Relaxed structures from a DFT study of a kink in the step along [1-11] on the (110) surface of W (Im-3m); unreconstructed

They can include metastable forms, forms that only their symmetry keeps from distorting, and reference structures, such as a clean host or a free molecule. Many lattices were held, and may come from another functional.

A slab (67 W atoms), relaxed in PBEsol:
67
Lattice="9.4695 0 0 1.5782 9.2027 0 0 0 23.9" pbc="T T F"
W 6.24 3.895 6.242
W 3.68 4.606 6.374
W 1.044 5.324 6.528
W 7.848 5.992 6.674
W 5.22 6.711 6.838
W 2.602 7.403 6.996
W 9.449 8.137 7.179
W 6.83 8.838 7.324
W 2.639 0.351 7.505
W 9.486 1.049 7.68
W 6.843 1.797 7.801
W 4.207 2.491 7.936
W 1.584 3.223 8.11
W 8.449 3.92 8.264
W 5.79 4.691 8.554
W 3.164 5.408 8.726
W 9.998 6.13 8.884
W 7.367 6.853 9.065
W 4.729 7.591 9.257
W 2.103 8.302 9.433
W 8.947 9.018 9.607
W 4.753 0.536 9.778
W 2.123 1.264 9.958
W 8.963 1.981 10.12
W 6.333 2.695 10.307
W 3.697 3.413 10.489
W 1.069 4.134 10.667
W 7.907 4.858 10.854
W 5.261 5.59 11.076
W 2.626 6.31 11.256
W 9.467 7.031 11.426
W 6.831 7.754 11.601
W 4.202 8.486 11.772
W 0 0 11.95
W 6.846 0.717 12.128
W 4.216 1.448 12.299
W 1.581 2.171 12.474
W 8.422 2.893 12.644
W 5.786 3.612 12.824
W 3.141 4.344 13.046
W 9.978 5.069 13.233
W 7.351 5.79 13.411
W 4.715 6.508 13.593
W 2.084 7.222 13.78
W 8.925 7.938 13.942
W 6.295 8.667 14.122
W 2.101 0.185 14.293
W 8.945 0.9 14.467
W 6.319 1.612 14.643
W 3.681 2.35 14.835
W 1.05 3.072 15.016
W 7.884 3.794 15.174
W 5.257 4.512 15.346
W 2.599 5.282 15.636
W 9.464 5.979 15.79
W 6.841 6.711 15.964
W 4.205 7.405 16.099
W 1.562 8.153 16.22
W 8.409 8.851 16.395
W 4.218 0.365 16.576
W 1.599 1.066 16.721
W 8.446 1.799 16.904
W 5.827 2.491 17.062
W 3.2 3.211 17.226
W 10.003 3.879 17.372
W 7.367 4.596 17.526
W 4.807 5.308 17.658

A slab (50 W atoms), relaxed in PBEsol:
50
Lattice="7.7318 0 0 3.8659 8.4991 0 0 0 23.7" pbc="T T F"
W 2.557 4.043 6.203
W 5.085 4.882 6.41
W 7.674 5.728 6.606
W 10.262 6.57 6.806
W 5.113 7.456 7.02
W 7.711 8.32 7.245
W 6.439 0.714 7.48
W 1.314 1.589 7.673
W 3.875 2.477 7.862
W 6.448 3.351 8.104
W 9.015 4.238 8.379
W 3.876 5.139 8.644
W 6.443 6.008 8.873
W 9.021 6.89 9.115
W 3.867 7.783 9.335
W 2.582 0.157 9.557
W 5.17 1.034 9.795
W 7.754 1.918 10.044
W 2.603 2.788 10.29
W 5.178 3.658 10.526
W 7.739 4.541 10.784
W 2.58 5.423 11.022
W 5.156 6.306 11.267
W 7.731 7.187 11.504
W 10.308 8.061 11.737
W 1.29 0.438 11.963
W 3.867 1.312 12.196
W 6.442 2.193 12.433
W 9.017 3.076 12.678
W 3.858 3.958 12.916
W 6.419 4.841 13.174
W 8.995 5.711 13.41
W 3.844 6.581 13.656
W 6.428 7.465 13.905
W 9.016 8.343 14.143
W 7.731 0.716 14.365
W 2.577 1.609 14.585
W 5.155 2.491 14.827
W 7.722 3.36 15.056
W 2.583 4.261 15.321
W 5.15 5.148 15.596
W 7.723 6.022 15.838
W 10.284 6.91 16.027
W 5.158 7.785 16.22
W 3.887 0.179 16.455
W 6.485 1.043 16.68
W 1.336 1.929 16.894
W 3.924 2.771 17.094
W 6.513 3.617 17.29
W 9.041 4.456 17.497

A slab (15 W atoms), relaxed in PBEsol:
15
Lattice="2.7336 0 0 -0.9112 9.2925 0 0 0 20.7" pbc="T T F"
W -0.081 1.166 6.209
W 0.847 3.605 6.733
W 1.812 6.081 7.31
W 0.025 8.559 7.82
W 1.819 1.785 8.514
W 0.002 4.286 9.11
W 0.944 6.796 9.696
W 0 0 10.35
W 0.879 2.497 11.004
W 1.82 5.006 11.59
W 0.003 7.507 12.186
W 1.798 0.734 12.88
W 0.011 3.212 13.39
W 0.976 5.688 13.967
W 1.903 8.126 14.491

A slab (51 W atoms), relaxed in PBEsol:
51
Lattice="9.4695 0 0 1.5782 9.2027 0 0 0 21" pbc="T T F"
W 2.534 0.471 6.247
W 9.439 1.193 6.374
W 6.809 1.915 6.524
W 4.15 2.581 6.667
W 1.524 3.304 6.826
W 8.383 3.999 6.985
W 5.757 4.729 7.166
W 3.132 5.434 7.309
W 9.984 6.147 7.485
W 7.364 6.839 7.656
W 4.736 7.578 7.79
W 2.109 8.267 7.926
W 8.95 8.996 8.095
W 4.759 0.493 8.258
W 2.099 1.26 8.555
W 8.94 1.976 8.719
W 6.305 2.7 8.871
W 3.68 3.416 9.048
W 1.049 4.152 9.239
W 7.893 4.874 9.409
W 5.267 5.592 9.584
W 2.651 6.31 9.748
W 9.483 7.036 9.92
W 6.849 7.765 10.121
W 4.22 8.483 10.326
W 0 0 10.5
W 6.828 0.72 10.674
W 4.199 1.438 10.879
W 1.565 2.167 11.08
W 8.397 2.892 11.252
W 5.781 3.611 11.416
W 3.154 4.328 11.591
W 9.999 5.051 11.761
W 7.368 5.787 11.952
W 4.742 6.502 12.129
W 2.108 7.227 12.281
W 8.949 7.943 12.445
W 6.289 8.71 12.742
W 2.098 0.207 12.905
W 8.939 0.936 13.074
W 6.312 1.624 13.21
W 3.684 2.364 13.344
W 1.064 3.056 13.515
W 7.916 3.768 13.691
W 5.291 4.473 13.834
W 2.665 5.203 14.015
W 9.524 5.899 14.174
W 6.897 6.621 14.333
W 4.239 7.288 14.476
W 1.608 8.01 14.626
W 8.514 8.731 14.753

A slab (38 W atoms), relaxed in PBEsol:
38
Lattice="7.7318 0 0 3.8659 8.4991 0 0 0 20.9" pbc="T T F"
W 6.4 0.816 6.246
W 1.198 1.662 6.452
W 3.786 2.511 6.641
W 6.364 3.348 6.841
W 8.954 4.236 7.056
W 3.822 5.1 7.27
W 6.425 5.992 7.517
W 9.042 6.873 7.706
W 3.873 7.754 7.893
W 2.58 0.133 8.125
W 5.147 1.014 8.424
W 7.738 1.909 8.689
W 2.577 2.778 8.914
W 5.158 3.657 9.149
W 7.737 4.549 9.365
W 2.586 5.427 9.583
W 5.171 6.31 9.812
W 7.749 7.194 10.069
W 10.313 8.067 10.333
W 1.285 0.433 10.567
W 3.849 1.305 10.831
W 6.427 2.189 11.088
W 9.012 3.073 11.317
W 3.86 3.95 11.535
W 6.44 4.842 11.751
W 9.02 5.721 11.986
W 3.86 6.59 12.211
W 6.45 7.485 12.476
W 9.018 8.366 12.775
W 7.725 0.746 13.007
W 2.555 1.626 13.194
W 5.173 2.507 13.383
W 7.775 3.399 13.63
W 2.644 4.263 13.844
W 5.233 5.151 14.059
W 7.812 5.988 14.259
W 10.4 6.837 14.448
W 5.197 7.683 14.654
